Calculated properties

Formula	Case	Functional	Remark	Adsorbate binding energy E_b (more negative = stronger binding) [eV]
SiH4 adsorbed on dried amorphous SiO2, with strained, exposed Si and 1.4 free OH per nm²	coverage 0.69 per nm², intact	HSE06-D3//r2SCAN+rVV10	the same calculation in r2SCAN+rVV10 missed its lab check; one small patch, and a learned potential made the glass; the surface is metastable, as it has a lower form; at best metastable, as a reacted form is lower in r2SCAN+rVV10	-0.33